La4Ti2TcO12 [R-3] by r2SCAN+U -> largest atomic moment 1.63 μB, magnetisation 0.00 T, lead of parallel spins over the best other order -13 meV per magnetic atom
Mn2VO9P2 [I4cm] by r2SCAN+U+rVV10 -> largest atomic moment 4.04 μB, magnetisation 0.00 T, lead of parallel spins over the best other order -9 meV per magnetic atom
TiMn3RuP4 [C2/m] by r2SCAN+rVV10 -> largest atomic moment 2.91 μB, magnetisation 0.00 T, size of the spin polarisation at Fermi level 0.00 %, lead of parallel spins over the best other order -73 meV per magnetic atom
Ru2Fe8Ba5As10 [I4/m] by r²SCAN -> largest atomic moment 2.78 μB, magnetisation 0.00 T, size of the spin polarisation at Fermi level 0.00 %, lead of parallel spins over the best other order -101 meV per magnetic atom
Ru2Sr7O12 [R32] by r²SCAN -> largest atomic moment 1.51 μB, magnetisation 0.00 T, lead of parallel spins over the best other order -15 meV per magnetic atom
MnNb2 [I4/mcm] by r²SCAN -> largest atomic moment 2.21 μB, magnetisation 0.35 T, size of the spin polarisation at Fermi level 8 %, lead of parallel spins over the best other order 23 meV per magnetic atom
MoNbO4 [Pca21] by r2SCAN+U -> largest atomic moment 1.57 μB, magnetisation 0.00 T, lead of parallel spins over the best other order -60 meV per magnetic atom
BeCo2 [Pnma] by r²SCAN -> largest atomic moment 1.75 μB, magnetisation 1.25 T, size of the spin polarisation at Fermi level 56 %, lead of parallel spins over the best other order 74 meV per magnetic atom
IrRu2O7 [P21/c] by r2SCAN+rVV10 -> largest atomic moment 0.80 μB, magnetisation 0.00 T
V2Cu5O10 [P21/c] by r2SCAN+U -> largest atomic moment 0.70 μB, magnetisation 0.00 T, lead of parallel spins over the best other order -9 meV per magnetic atom
Ti3Ru2Ir3Si2O20 [Cmmm] by r2SCAN+U (remark: the magnetic order is undecided) -> largest atomic moment 0.28 μB, magnetisation 0.05 T, size of the spin polarisation at Fermi level 15 %, lead of parallel spins over the best other order -3.7 meV per magnetic atom
Co3Si [I4/mcm] by r²SCAN (remark: the magnetic order is undecided) -> largest atomic moment 1.56 μB, magnetisation 0.26 T, size of the spin polarisation at Fermi level 46 %, lead of parallel spins over the best other order -4 meV per magnetic atom